When a sheet of Hf3SnSe6Te2 is calculated with GAM, the density of states within about 0.4 eV of the Fermi level is 0.171 states/eV per atom.